First-principles data

According to HSE06 hybrid DFT, a Ga DB (3 N back-bonds) with Si on the Ga site, Si3N4 on polar GaN, near-interface (0.6 Å into the GaN from interface 1, the Ga face, (0001), of GaN against Si3N4) (remark: one site in one model; this method missed its lab check) has an a_iso (29Si, atom with the most spin, q = +1) of -651.4 MHz.
According to r2SCAN meta-GGA, S on C's site next to interstitial H in C (space group Fd-3m) (charge -1, Cs symmetry, atom: the defect's H, with 1 S as neighbours) has a maximum eigenvalue of the atom's 3×3 on-site Hessian block (all other atoms frozen) of 35.2 eV/Å², an on-site force constant along the intermediate principal axis (all other atoms fixed) of 14.4 eV/Å², a smallest eigenvalue of the on-site force-constant matrix with all other atoms held fixed of 10.2 eV/Å² and a ΔZPE (H − D, harmonic approximation) of 121 meV.
At the LAK on r2SCAN geometries level, an H atom (of a hydroxyl; nearest O at 1.005 and 1.63 Å; its O has In at 2.19 Å (which has 6 O), In at 2.20 Å (6 O), In at 2.32 Å (5 O)) at interstitial H (charge +1; as a hydroxyl; nearest metals Ga at 2.6 Å, Zn at 2.6 Å, In at 2.7 Å, In at 2.7 Å and In at 2.7 Å) in amorphous In-Ga-Zn oxide (In:Ga:Zn = 2:3:1) (remark: such values missed their lab check, which had only other elements; a learned potential made the glass; the structure isn't a minimum in HSE06; includes a lasting rearrangement of the glass) shows a ²H C_Q of 0.177 MHz and an electric field gradient asymmetry parameter of 0.05.
According to DD-PBE0 + transition-state theory with r2SCAN prefactors, fluorine incorporated in place of oxygen in an amorphous oxide of In, Ga and Zn in the atomic ratio 5:1:3 (mean over sites) (remark: a learned potential made the glass; not checked against measurements; a lower hop is often missed; one hop doesn't show how mobile it is) has a log10 of the lowest-barrier F jump rate, s⁻¹, charge state +1, T = 100 °C of -6.6, a log10 of the lowest-barrier F jump rate, s⁻¹, charge state +1, T = 250 °C of -1.0 and a log10 of the lowest-barrier F jump rate, s⁻¹, charge state +1, T = 400 °C of 2.2.